At the the Bethe-Salpeter equation (on r2SCAN's bands, from G0W0's gap) level, Zn2Se4O9 [C2] (gap: G0W0) shows a theoretical photon energy of the first bright exciton (counted from G0W0's gap) of 2.93 eV.
According to the Bethe-Salpeter equation (on r2SCAN's bands, from G0W0's gap), Sr(OH)Cl [P63mc] has a theoretical photon energy of the first bright exciton (counted from G0W0's gap) of 7.22 eV.
According to the Bethe-Salpeter equation (on r2SCAN's bands, from G0W0's gap), NASICON-type AgTi2(PO4)3 (gap: G0W0) has a theoretical photon energy of the first bright exciton (counted from G0W0's gap) of 3.77 eV.
According to the Bethe-Salpeter equation (on r2SCAN's bands, from G0W0's gap), Li2GeO3 [Cmc21] has a theoretical photon energy of the first bright exciton (counted from G0W0's gap) of 6.17 eV.
At the the Bethe-Salpeter equation (on r2SCAN's bands, from G0W0's gap) level, RbTaO2Cl2 [P4/mmm] (gap: G0W0) shows a theoretical photon energy of the first bright exciton (counted from G0W0's gap) of 4.13 eV.
According to the Bethe-Salpeter equation (on r2SCAN's bands, from G0W0's gap), ZnScGaO4 [R3m] (gap: G0W0) has a theoretical photon energy of the first bright exciton (counted from G0W0's gap) of 4.46 eV.
According to the Bethe-Salpeter equation (on r2SCAN's bands, from G0W0's gap), CdTi(BO3)2 [P312] (gap: G0W0) has a theoretical photon energy of the first bright exciton (counted from G0W0's gap) of 4.30 eV.
According to the Bethe-Salpeter equation (on r2SCAN's bands, from G0W0's gap), ZnZr(BO3)2 [R-3] (gap: G0W0) has a theoretical photon energy of the first bright exciton (counted from G0W0's gap) of 5.81 eV.